DFT results

formula	symmetry	case	functional	hole mass (harmonic mean over directions) [m_e]
Sc2Ge2S5	P-3m1	sheet, layer count 2	LDA	0.448
Sb4SSe3Te2	Cm	sheet, 1 layer	rev-vdW-DF2	0.504